First-principles data

The (001) surface of YNiGe3 [Cmmm] (ending in half a plane of YGe over NiGe2) was studied in r2SCAN meta-GGA, where its work function equals 3.72 eV.
an orthorhombic SrAu3Al2(101) slab [Pnma, #62] (Sr-terminated, with 2 Au beneath) was studied in r2SCAN meta-GGA, where its work function equals 3.32 eV.
Within r2SCAN meta-GGA, the (110) surface of PdAg2S [Cmcm] (ending in Ag over S, Ag and 2 Pd) is found to have a work function of 4.17 eV.
Within r2SCAN meta-GGA, the (101) surface of ZrMn4Al8 [I4/mmm] (ending in ZrMn2Al2 over Al) is found to have a work function of 4.20 eV.
a monoclinic tantalum(IV) oxide(11-1) slab [P21/c, #14] (O-terminated, with O and Ta beneath) was studied in r2SCAN meta-GGA, where its work function equals 3.24 eV.
a monoclinic Cu2IrO5(20-1) slab [C2/c, #15] (terminated by 1.5 O (out of 2 O), with O and Cu beneath) was studied in r2SCAN meta-GGA, where its work function equals 6.35 eV.
Within r2SCAN meta-GGA, a cubic TiFeCoGa(100) slab [F-43m, #216] (TiGa-terminated, with FeCo beneath) is found to have a work function of 4.03 eV.
Within r2SCAN meta-GGA, a rhombohedral LaY2Ni9(0001) slab [R-3m, #166] (LaNi2-terminated, with 3 Ni beneath) is found to have a work function of 3.15 eV.
an anti-ReO3 cuprous nitride(110) slab (terminated by 2 Cu, with CuN beneath) was studied in r2SCAN meta-GGA, where its work function equals 4.45 eV. In the lab, Cu3N (Pm-3m) shows a work function of 5.06 eV.
The (110) surface of Y2Ir2O7 [Fd-3m] (ending in 2 O over YIr) was studied in r2SCAN meta-GGA, where its work function equals 4.23 eV.
Within r2SCAN meta-GGA, the (0001) surface of YZnGe [P63/mmc] (ending in half a plane of Y over Ge) is found to have a work function of 2.27 eV.
Within r2SCAN meta-GGA, a tetragonal Fe3NiAl4(104) slab [P4/mmm, #123] (Fe3NiAl4-terminated, with Fe3NiAl4 beneath) is found to have a work function of 4.71 eV.
Within r2SCAN meta-GGA, the (110) surface of Co7Ni [Fm-3m] (ending in half a plane of Co over Co3Ni) is found to have a work function of 4.59 eV.
a CsCl-type MgRh(111) slab (terminated by half a layer of Rh, with Mg beneath) was studied in r2SCAN meta-GGA, where its work function equals 4.12 eV.
Within r2SCAN meta-GGA, an orthorhombic SrMg2Ir(001) slab [Cmcm, #63] (Mg-terminated, with SrIr beneath) is found to have a work function of 3.42 eV.
Within r2SCAN meta-GGA, the (0001) surface of La6NiGa2 [P-62m] (ending in La3Ni over La3Ga2) is found to have a work function of 2.51 eV.